Calculations on Ti5TaRu6 [Cmmm] (keeping the Ti5TaCo6 lattice) with DFT-r2SCAN yield a calculated band gap of 0.00 eV. With DFT-PBEsol, we obtain for RaSb2O6 [P-31m] a static permittivity of 9.7. With PBEsol+D3, we obtain for Mg2SnSiN4 [I-4] a bulk modulus of 146 GPa. With DFT-PBEsol, we obtain for K2AgAsSeS3 [Cm] (remark: doubtful) a hole mass (harmonic mean over directions) of 1.488 m_e.